First-principles data

C in place of one W atom 3.1 Å below the W(100) surface, C relaxes off the site by r²SCAN+rVV10 on rescaled rev-vdW-DF2 geometries (remark: the same calculation in rev-vdW-DF2 missed its lab check on pure metals) => substitution energy (C taken from gaseous CH4 minus 2 H2, W returned to solid W) 4.62 eV, segregation energy (from the like site 4.6 Å deep, negative if this site is favored) 0.00 eV